Computed values

We ran DFT (LDA) on a Cu_Zn center in tetragonal SrZn2P2 (space group I4/mmm, No. 139) (1 in 10) (remark: doubtful: it includes the strain energy of another functional's geometry) and found that its energy of substitution is 0.25 eV. We ran r²SCAN+D3(BJ) on V substituting for Si in orthorhombic SiSe2 (space group Ibam) (1 in 12) and found that its energy of substitution is -0.29 eV. When Fe substituting for Nb in B-Nb2O5 (space group C2/c) (1 in 8) is calculated with DFT-HSE06, the theoretical maximum bandgap in the neighbourhood of the Fermi energy is 2.225 eV, the theoretical energy gap between occupied and unoccupied states is 2.225 eV, the total magnetic moment per cell is 3 μ_B and the max. atomic spin moment m_s is 2.143 μ_B. Experiment gives undoped Nb2O5 (phase not stated) a band gap of 3.4 eV (approximate). We ran DFT-PBEsol on trigonal Sr3As2 (strontium arsenide) (space group P-3m1, No. 164) (remark: doubtful) and found that its average ε_∞ is 8.954 and its direction-averaged n(0) is 2.992. When a S_N center (next to 2 Ge) in monoclinic Y2ZnGeN4 (space group Pm, No. 6) (1 in 16) is calculated with DFT-PBEsol, the energy of substitution is -1.72 eV. When a 2D slab of orthorhombic MoReSe4 (space group Pmmn, No. 59) (1 layer) is calculated with rVV10, the E_vac − E_F is 4.55 eV. When orthorhombic Mg2AlTaN4 (space group Pmn21, No. 31) is calculated with rev-vdW-DF2, the theoretical maximum bandgap in the neighbourhood of the Fermi energy is 3.457 eV and the theoretical energy gap between occupied and unoccupied states is 3.457 eV. We ran DFT-PBEsol on a 2D slab of Zr3Se4Te2 and found that its electronic density of states near the Fermi level (within about 0.4 eV) is 0.244 states/eV per atom.